Computed values

- glassy Hf0.1667Si0.1667O0.6667, Al_i, mean over sites: r2SCAN (remark: the same calculation in HSE06 failed its lab check; a learned potential made the glass) E(2+/3+) - E_VBM 3.06 eV, E(+/2+) - E_VBM 2.77 eV, E(+/3+) - E_VBM 2.92 eV
- glassy Zr0.3333O0.6667, Au_Zr, mean over sites: HSE06 (remark: this method failed its lab check; a learned potential made the glass) E(-/0) - E_VBM 1.03 eV, E_CBM - E(-/0) 4.18 eV, E(2-/-) - E_VBM 2.99 eV, E_CBM - E(2-/-) 2.21 eV, E(3-/2-) - E_VBM 2.53 eV, E_CBM - E(3-/2-) 2.68 eV